Computed values

| Formula | Space group | Method | Shear modulus [GPa] | Young's modulus [GPa] |
|---|---|---|---|---|
| InTeBr | P3m1 | r²SCAN+rVV10 | 9 | 24 |
| Y$_4$Ni$_3$ZrO$_{14}$ | Pmna | r²SCAN+U | 109 | 275 |